Calculated properties

amorphous InGaZnO4 of low density (5.53 g/cm³), Ga atom (bonded to 4 O; 2.23 Å from the defect) at interstitial H (charge -1; as a hydroxyl; nearest metals Ga at 2.2 Å, Zn at 2.4 Å, In at 2.7 Å, Ga at 2.8 Å and Zn at 2.9 Å) / LAK on r2SCAN geometries (remark: such values missed their lab check; a learned potential made the glass; metals trap two of the electrons, and in HSE06 such forms are almost never as stable as charge +1; includes a lasting rearrangement of the glass; the sign means little, as η is near 1) / quadrupole coupling C_Q of ⁷¹Ga: -15.4 MHz
amorphous-phase Ga2O3, Ga atom (bonded to 4 O at 1.83 to 1.94 Å), non-defective cell, melt-quench realization 3 / LAK on r2SCAN geometries (remark: such values missed their lab check; a learned potential made the glass) / quadrupole coupling C_Q of ⁷¹Ga: 21.0 MHz